α-cristobalite SiO2(101) with 4.9 single silanols per nm², reaction In-O-H* + TiCl4 → In-O-TiCl3* + HCl (next cycle's ligand exchange; following O-H* + InMe3 → O-InMe2* + CH4 and then O-InMe2* + H2O → O-InMe(OH)* + CH4 and then O-InMe(OH)* + H2O → O-In(OH)2* + CH4; the grafted In is bonded to one O and one OH of the surface), 1.63 nm² cell | transition-state theory on rev-vdW-DF2//r2SCAN+rVV10 (remark: r2SCAN+rVV10 missed its lab check on barriers; a lower path may exist; other bonds change too; the starting surface has a lower form) | decadic logarithm of the rate of passage over the barrier (s⁻¹ per empty site) starting from gas at 1 Torr and 300 °C 4.3 | decadic logarithm of the rate of passage over the barrier (s⁻¹ per empty site) starting from gas at 1 Torr and 400 °C 3.8 | log10 of the rate constant (s⁻¹) for reaction from the adsorbed state at 100 °C 1.8 | log10 of the rate constant (s⁻¹) for reaction from the adsorbed state at 200 °C 4.2 | log10 of the rate constant (s⁻¹) for reaction from the adsorbed state at 300 °C 5.8 | log10 of the rate constant (s⁻¹) for reaction from the adsorbed state at 400 °C 6.9
Ge(100)-(2×1), with one H on each dimer atom, etch step (*Ge)2(*GeH)Ge• + COF2(g) → (*Ge)2(*GeH)GeF + COF(g) (the dangling bond taking F from COF2), 1.28 nm² cell | transition-state theory on HSE06-D3(BJ)//r2SCAN+rVV10 (remark: this method missed its lab check on barriers; semilocal DFT tends to lower or remove radicals' barriers) | log base 10 of the number of barrier crossings per second per open site from the gas at 25 °C and 1 Torr -18.4 | log base 10 of the number of barrier crossings per second per open site from the gas at 250 °C and 1 Torr -9.3 | log base 10 of the number of barrier crossings per second per open site from the gas at 600 °C and 1 Torr -4.2 | log10 of the rate constant in s⁻¹ for reaction from the adsorbed state at 25 °C -11.4 | log10 of the rate constant in s⁻¹ for reaction from the adsorbed state at 250 °C -1.1
Si(100)-(2×1):H with one H per dimer atom, etch step (*Si)2(*SiH)SiH + CF3(g) → (*Si)2(*SiH)Si• + CHF3(g) (CF3• taking H), 1.18 nm² surface cell | transition-state theory on HSE06-D3(BJ)//r2SCAN+rVV10 (remark: this method missed its lab check on barriers; semilocal DFT tends to lower or remove radicals' barriers) | log base 10 of the number of barrier crossings per second per open site from the gas at 25 °C and 1 Torr 3.7 | log base 10 of the number of barrier crossings per second per open site from the gas at 250 °C and 1 Torr 3.3 | log base 10 of the number of barrier crossings per second per open site from the gas at 600 °C and 1 Torr 3.3